Compound; System; Theory; Remark; Result
pristine Cu(111); "band of the bend of CH bonded to two C and Ru (the 5th highest in wavenumber of 6 such; 2 modes per cell) at the reacting site after the step RuCp2 → Ru(C5H5)* + C5H5*, 0.9 nm² cell"; r2SCAN+rVV10; "such values missed their lab check in r2SCAN+rVV10; the product may have lower forms"; "harmonic wavenumber of the band's lowest mode 877 cm-1; harmonic wavenumber of the band's highest mode 892 cm-1"
Ru(0001), with a quarter layer of O in hcp hollows (2×2); band of the rock of CH3 bonded to O (2 modes per cell) at the reacting site after the step MeOH → OMe* + H* (MeOH dissociates at a bond to H), 1.0 nm² cell; r2SCAN+rVV10; "such values missed their lab check in r2SCAN+rVV10; the product may have lower forms"; "harmonic wavenumber of the band's lowest mode 1146 cm-1; harmonic wavenumber of the band's highest mode 1154 cm-1"
amorphous SiO2 surface carrying 4.1 × 10¹⁴ OH/cm²; band of the umbrella of CH3 bonded to Si (2 modes per cell) at the reacting site after the step O-H* + SiMe3(OMe) → O-SiMe2(OMe)* + CH4, 1.5 nm² cell; r2SCAN+rVV10; "such values missed their lab check in r2SCAN+rVV10; one small patch, and a learned potential made the glass; the product may have lower forms"; "harmonic wavenumber of the band's lowest mode 1277 cm-1; harmonic wavenumber of the band's highest mode 1285 cm-1"
Si(111) slab bearing a single chemisorbed OH on every top-layer atom; band of the O-H stretch of OH bonded to Hf and Si (2 modes per cell) at the reacting site after the step O-H* + HfCl4 → O-HfCl3* + HCl, 1.2 nm² cell; r2SCAN+rVV10; "an idealized termination; the product may have lower forms"; "harmonic wavenumber of the band's lowest mode 3665 cm-1; harmonic wavenumber of the band's highest mode 3692 cm-1"
hydroxylated α-Al2O3(0001) with a bridging OH density of 15.3 nm⁻²; band of the O-H stretch of OH bonded to two Al (3 modes per cell) at the reacting site after the step O-H* + (O)2MoF4* → (O)3MoF3* + HF (earlier: MoF6 binds at O-H and loses F as HF, then the grafted group loses F as HF to another O-H), 1.4 nm² cell; r2SCAN+rVV10; "such values missed their lab check in r2SCAN+rVV10; the product may have lower forms"; "harmonic wavenumber of the band's lowest mode 3792 cm-1; harmonic wavenumber of the band's highest mode 3830 cm-1; harmonic wavenumber (as seen by a field normal to the surface) 3809 cm-1; harmonic wavenumber (as seen by a field parallel to the surface) 3803 cm-1"
β-Si3N4(0001) with 6.0 NH2/nm² and 6.0 NH/nm²; "band of the bend of CH bonded to two C (the 3rd highest in wavenumber of 9 such; 2 modes per cell) at the reacting site after the step N-H* + SiPh(OMe)3 → N-SiPh(OMe)2* + MeOH, 1.5 nm² cell"; r2SCAN+rVV10; "such values missed their lab check in r2SCAN+rVV10; the product may have lower forms"; "harmonic wavenumber of the band's lowest mode 1178 cm-1; harmonic wavenumber of the band's highest mode 1207 cm-1"
pristine Rh(111); band of the antisymmetric Rh-O stretch of O bonded to three Rh (2 modes per cell) at the reacting site after the step OMe* → O* + CH3* (earlier: OMe is adsorbed alone), 1.0 nm² cell; r2SCAN+rVV10; "such values missed their lab check in r2SCAN+rVV10; the product may have lower forms"; "harmonic wavenumber of the band's lowest mode 382 cm-1; harmonic wavenumber of the band's highest mode 398 cm-1"
pristine Mo(110); band of the scissor of NH2 bonded to two Mo (2 modes per cell) at the reacting site after the step N2H4 → NH2* + NH2* (N2H4 dissociates at its N-N bond), 1.1 nm² cell; r2SCAN+rVV10; "such values missed their lab check in r2SCAN+rVV10; the product may have lower forms"; "harmonic wavenumber of the band's lowest mode 1525 cm-1; harmonic wavenumber of the band's highest mode 1535 cm-1"
AlN(10-10) fully covered with Al–NH2 and N–H groups (one adsorbate per top-layer Al or N); "band of the rock of CH3 bonded to C (mixed with the rock of CH2 bonded to C and N; the lower in wavenumber of 2 such; 2 modes per cell) at the reacting site after the step N-H* + Hf(NEtMe)4 → N-Hf(NEtMe)3* + HNEtMe, 0.9 nm² cell"; r2SCAN+rVV10; "noisy force constants; the product may have lower forms"; "harmonic wavenumber of the band's lowest mode 787 cm-1; harmonic wavenumber of the band's highest mode 802 cm-1"
H-passivated Ge(111) surface with one H bonded to each top-layer Ge; band of the bend of GeH bonded to three Ge (10 modes per cell) at the reacting site before the step Ge-H* + SiMe3(NMe2) → Ge-SiMe3* + HNMe2, 1.2 nm² cell; r2SCAN+rVV10; -; "harmonic wavenumber of the band's lowest mode 559 cm-1; harmonic wavenumber of the band's highest mode 574 cm-1"
pristine Ir(111); band of the rock of CH3 bonded to Ir (2 modes per cell) at the reacting site before the step Me* + H* → CH4 (earlier: CH4 dissociates at a bond to H), 1.0 nm² cell; r2SCAN+rVV10; such values missed their lab check in r2SCAN+rVV10; "harmonic wavenumber of the band's lowest mode 759 cm-1; harmonic wavenumber of the band's highest mode 771 cm-1"
hydroxylated anatase TiO2(001), with 4.7 terminal OH per nm²; "band of the bend of OH bonded to Ti (mixed with the torsion of OH bonded to Ti; the highest in wavenumber of 4 such; 2 modes per cell), 1.3 nm² cell"; r2SCAN+rVV10; "such values missed their lab check in r2SCAN+rVV10; the real surface's full reconstruction is left out"; "harmonic wavenumber of the band's lowest mode 981 cm-1; harmonic wavenumber of the band's highest mode 990 cm-1"